Simulation summary

According to HSE06 on r2SCAN geometries, an O atom (bonded to 4 Ga at 1.86 to 2.14 Å) in indium gallium oxide (amorphous, 1 In per 5 Ga) (sample 8, generated by quenching, no defect introduced) (remark: such values missed their lab check; a learned potential made the glass) has a ¹⁷O quadrupole coupling C_Q (eQV_zz/h) of 2.66 MHz.
At the RPBE at r2SCAN's lattice level, the (C_{O}–C_{O}) defect complex in HfO2 (Pca21, No. 29) (charge 0, at a 4-fold site of O, C1 symmetry, local vibrational mode: the 2nd highest of 2, mainly a stretch of Hf-C) (remark: its lab check passed, but had no case like this; may lie within the host's longitudinal optical band) shows a mode frequency (harmonic) of 783 cm^-1.
According to RPBE on rescaled r2SCAN geometries, an unsupported (010) film with a thickness of 2.48 nm, made of ZrSi2 (Cmcm, No. 63) (16-atomic-layer slab, Si-terminated on both sides, unrelaxed spacing of 2.14 Å to the subsurface Zr layer) (remark: this method missed its lab check on elements' work functions) has a Φ of 5.18 eV.
According to r2SCAN, an O atom (bonded to 3 In and 1 Zn; 3.56 Å from the defect) at interstitial H (charge +1; as a hydroxyl; nearest metals Zn at 2.5 Å, Zn at 2.5 Å, Zn at 2.5 Å, Zn at 2.6 Å and Zn at 2.8 Å) in amorphous In-Ga-Zn oxide (In:Ga:Zn = 5:1:6) (remark: such values missed their lab check; a learned potential made the glass; includes a lasting rearrangement of the glass) has a ¹⁷O quadrupole coupling C_Q (eQV_zz/h) of -1.82 MHz and an asymmetry parameter η of the electric field gradient tensor of 0.77.
According to RPBE-D3//r2SCAN+rVV10, SiMe2Cl2 adsorbed on bare monoclinic ZrO2(-111) (coverage 0.75 per nm², reacted: split into SiC2H6Cl (on O and Zr) and Cl (on Zr), 1 Si-Cl bond opened) (remark: not checked against measurements; other products may be lower) has a reactive adsorption energy from the gas (negative if exothermic) of -2.11 eV.
According to LAK on r2SCAN geometries, an O atom (bonded to 2 Ga and 2 Zn; 3.97 Å from the defect) at an O vacancy holding one H (charge +1; as H on metal; the missing O was bonded to 3 Ga; nearest metals Ga at 1.6 Å, Ga at 2.0 Å, Ga at 3.0 Å, Ga at 3.1 Å and Zn at 3.3 Å) in amorphous Ga-Zn oxide (Ga:Zn = 5:1) (remark: such values missed their lab check; a learned potential made the glass; includes a lasting rearrangement of the glass; the sign means little, as η is near 1) has a ¹⁷O quadrupole coupling C_Q (eQV_zz/h) of 2.58 MHz.
At the r2SCAN level, an In atom (bonded to 6 O; 3.09 Å from the defect) at interstitial H (charge -1; as a hydroxyl; nearest metals Zn at 2.5 Å, In at 2.6 Å, In at 2.6 Å, In at 2.7 Å and In at 3.1 Å) in indium zinc oxide (amorphous, 5 In per 1 Zn) (remark: such values missed their lab check, which had only other elements; a learned potential made the glass; it may ionize in a larger cell; metals trap two of the electrons, and in HSE06 such forms are almost never as stable as charge +1; includes a lasting rearrangement of the glass) shows a nuclear quadrupole interaction constant C_Q(¹¹⁵In) of -285 MHz and an asymmetry parameter η of the electric field gradient tensor of 0.38.
At the PBEsol on HSE06 geometries level, Ru_{i} in sapphire (Al2O3) (charge +1, spin 1/2, about Ci symmetry, nucleus: O with 4 Al at 1.86 to 2.06 Å and 1 Ru at 2.23 Å, 2.23 Å from the atom with the most spin, mean of 2 alike) (remark: the sign means little, as η is near 1) shows an oxygen-17 quadrupole coupling constant (QCC) of 1.39 MHz.
According to binary-encounter-Bethe (BEB) theory on G0W0 levels//ωB97X-D3(BJ), gaseous CuO2 (name: copper dioxide) (remark: not checked against measurements; a ground state's spin is unsure) has a maximum total electron-impact ionization cross section of 6.40 Å² and a position of the maximum in the electron ionisation cross-section of 114 eV.
According to optB88-vdW//rev-vdW-DF2, CH3OH* dissociation to CH2OH* + H* on C2H5/Ru(0001) with 5.9 C2H5 species/nm² (surface cell area 1.02 nm²) (remark: the same calculation in rev-vdW-DF2 missed its lab check on clean surfaces' barriers; the barrier may be too high, as the path starts above the reactants' lowest state) has an Ea from the adsorbed reactant of 1.25 eV, an ETS − E(separately adsorbed products) of 0.93 eV and a transition-state energy referenced to the vapor-phase reactant of 0.86 eV.
At the rev-vdW-DF2 level, the band of the C-C stretch of CH3 bonded to C (mixed with the rock of CH3 bonded to C; the higher in wavenumber of 2 such; one mode per cell) at the reacting site after the step Ge-H* + Hf(NEtMe)4 → Ge-Hf(NEtMe)3* + HNEtMe on Ge(100)-(2×1), with one H on each dimer atom (1.3 nm² cell) (remark: not checked against measurements; the product may have lower forms) shows an infrared intensity per cell for polarization perpendicular to the surface of 2.6 km/mol.
At the RPBE//rev-vdW-DF2 level, the reaction Ta(HN(CH3)2)(N(CH3)2)4N* → Ta(N(CH3)2)4N* + HN(CH3)2* on N-terminated ε-TaN(10-11) shows an Ea from the adsorbed reactant of 0.05 eV.
At the HSE06 level, a Si atom (bonded to 4 O at 1.59 to 1.82 Å; 2.9 Å from the defect's centre; 6.1 Å into the amorphous SiO2 from the other interface) at an O vacancy (charge +2; 4.6 Å into the amorphous SiO2 from the interface) in a stack of orthorhombic Hf0.5Zr0.5O2(100)/amorphous SiO2 stack (remark: one small model of the interface; the alloy is an ordered stand-in; atoms move off their sites) shows an IAO partial charge on Si in the ground state of 1.84 e.
At the PBEsol level, the band of the symmetric C-H stretch of CH3 bonded to O (3 modes per cell) at the reacting site before the step O-Hf(OMe)3* → O-HfH(OMe)2* + H2C=O (earlier: Hf(OMe)4 monomer binds at O-H and loses OMe as MeOH) on α-cristobalite SiO2(101) surface with 4.9 single silanol groups per nm² (cell area 1.6 nm²) (remark: not checked against measurements) shows an infrared intensity per cell for polarization perpendicular to the surface of 100 km/mol.
At the r2SCAN+rVV10 level, the rearranged F,NH-containing a-Si3N4 surface after adsorption of 5.2 HF molecules per nm² (1.16 nm² surface cell) (remark: a rebuilt layer, which a real surface needn't reach; one patch of a glass that a learned potential made) shows a ΔE_vac vs. the unmodified surface (referenced to the potential deep in the slab) of -1.33 eV.
According to r2SCAN ΔSCF on r2SCAN+rVV10 geometries, a C atom (in C2H5Ga; bonded to 3 H and C) of reacted GaEt3 (split into C2H5Ga (on Ir) and 2 × C2H5 (on Ir)) on pristine iridium (111) substrate (adsorbed at a surface density of 0.98 × 10¹⁴ per cm²) (remark: not checked against measurements; other products may be lower) has an initial-state part of the C 1s shift (relative to C bonded to 3 H and C in gaseous GaEt3, after adding the adsorbate-free surface's work function) of 1.36 eV.
According to ωB97M-V//PBE0-D3(BJ), the gas-phase reaction Ta(NtBu)(NMe2)3 + NH3 → Ta(NtBu)(NH2)(NMe2)2 + HNMe2 (remark: not checked against measurements) has a ΔH_rxn at 298 K of 8.6 kJ/mol, a Gibbs free energy of reaction at 298 K and 1 bar of -4 kJ/mol, a Gibbs free energy of reaction at 500 K and 1 bar of -15 kJ/mol and a Gibbs free energy of reaction at 700 K and 1 bar of -25 kJ/mol.
At the PBEsol ΔSCF on r2SCAN+rVV10 geometries level, a C atom (in C2H5Zn; bonded to 2 H, C and Zn, and to Si of the surface) of reacted ZnEt2 (split into C2H5Zn (on C and Si) and C2H5 (on Si)) on bare (11-20) face of 4H-SiC (adsorbed at a surface density of 0.93 × 10¹⁴ per cm²) (remark: its lab check passed, but had no case like this; other products may be lower) shows a binding energy Eb of the carbon 1s level with respect to the vacuum level of the surface without adsorbates (calibrated to one measured line) of 290.05 eV and a C 1s chemical shift referenced to the substrate's own C 1s line of 1.94 eV.
According to PBEsol ΔSCF on r2SCAN geometries, an O atom (bonded to 2 Hf at 1.95 to 1.99 Å and 1 W at 2.15 Å; 2.0 Å from the defect's centre; 2.2 Å into the monoclinic HfO2(010) from the electrode's outer plane) at an O vacancy (3.9 Å into the monoclinic HfO2(010) from the electrode's outer plane) in a stack of monoclinic HfO2(010) sandwiched between W(110) electrodes with 5.6 additional O atoms/nm² (remark: atoms' shifts narrowly missed their lab check; one small model of the interface; includes a wider rearrangement of the stack; the oxide's binding energies are probably too high) has an O 1s XPS peak position in binding energy (EF = 0, calibrated to one measured peak) of 530.95 eV.
At the r2SCAN level, a free-standing 0.65 nm thick (11-20) film of MoP (P-6m2) (4 atomic layers, with 5.6 O atoms/nm² adsorbed in an ordered layer on the top face) (remark: a lower magnetic state may have been missed; magnetic here, unlike the bulk, perhaps spuriously; functionals differ widely on its moments; another spin state competes) shows a N(EF) per atom of the conductor of 0.304 states/(eV atom).
At the optB88-vdW on rev-vdW-DF2 geometries level, an ordered monolayer of the amine C8H19N (R-NH2 → RNH2*, R = octyl) on bare RuAl(110) (3.19 molecules per nm², 2 per cell) (remark: not checked against measurements; r2SCAN+rVV10's magnetism here may be an artefact; noisy by about 0.05 eV) shows a bare-substrate work function of 4.92 eV.
According to r2SCAN, Os_{Ta} in TaSi2 (P6222, No. 180) has a Bader charge on Os of -1.01 e, an Os magnetic moment of 0 μ_B, a relaxation volume ΔV_rel of -5.4 Å³, a minimum Os-Si distance of 2.57 Å and a minimum Os-Ta distance of 3.25 Å.
According to PBE0-D3(BJ) on r2SCAN+rVV10 geometries, the reaction Si-N + HBr → Si-Br + H-N of one molecule with one Si-N bond in amorphous SiOCN (hydrogen content 11 at.%, cell composition Si40O40N18C10H14) (lowest identified by screening such bonds) (remark: barely checked against measurements; the glass is a bond-switching model; probably about 0.2 eV too low, to judge by coupled cluster on molecules; the attacked bond doesn't fully break) has a reaction barrier measured from the free molecule and the empty glass of -0.02 eV.
At the harmonic transition-state theory on rev-vdW-DF2 level, dissociation of adsorbed SiH3N(CH3)2 into adsorbed N(CH3)2 and SiH3 on Ni/Si-terminated NiSi(111) with 0.6 1,4-diisopropyl-1,4-diazabutadiene (iPr-dad) per nm² already adsorbed (1.54 nm² cell, iPr-dad: 1,4-diisopropyl-1,4-diazabutadiene) (remark: this method missed its lab check on clean surfaces' barriers; may be too fast, as any rise to the separated fragments isn't counted) shows a log10 of the probability of reaction per impinging gas molecule at 300 °C, provided the layer does not block it of 0.0.